When Gd2MoO2 (I4/mmm) (+2% uniaxial strain along [001], other dimensions held) is calculated with r²SCAN, the net magnetization is 3.61 Bohr magnetons per atom.

We ran GGA-PBEsol on the calcium chromium oxide Ca2CrO4 (I4/mmm, #139) (FM) and found that its net magnetization is 0.27 Bohr magnetons per atom.